Q: What does DFT-r2SCAN give for Zr3TiZn2 (#65)?
A: The Bader volume averaged over Zr sites is 18.7 Å³, the Bader volume averaged over Ti sites is 16.4 Å³ and the Bader volume averaged over Zn sites is 21.4 Å³.

Task: estimate the DFT-r2SCAN result for Rb5F6 (C2/m).
Answer: Bader volume averaged over Rb sites 26.3 Å³ and Bader volume averaged over F sites 19.0 Å³